When Cu₂SrO₃ (#59) is calculated with WC, the DOS near EF (about ±0.4 eV) is 0.316 states/eV per atom. When a NaNCO(112̄0) slab (#160) (6.9 Å film) is calculated with LDA, the ionization potential (IP) is 6.5 eV.